a-InGaZnO$_{4}$ model prepared by cooling at 3 K/ps, Ga atom (bonded to 4 O; 3.89 Å from the defect) at interstitial H (charge -1; as H on metal; nearest metals Zn at 1.5 Å, Ga at 2.5 Å, Ga at 2.7 Å, In at 2.9 Å and Ga at 3.0 Å) by r2SCAN (remark: such values missed their lab check; a learned potential made the glass; usually not the lowest form at this charge; includes a lasting rearrangement of the glass) → ⁷¹Ga C_Q -17.2 MHz, quadrupole asymmetry parameter η 0.66